Simulation summary

With DFT (r2SCAN), we obtain for Hf7N8 (space group P-1) a single-crystal elastic constant C11 of 467 GPa, a single-crystal elastic constant C12 of 136 GPa, a single-crystal elastic constant C13 of 142 GPa, a single-crystal elastic constant C22 of 490 GPa, a single-crystal elastic constant C23 of 131 GPa and a single-crystal elastic constant C33 of 477 GPa.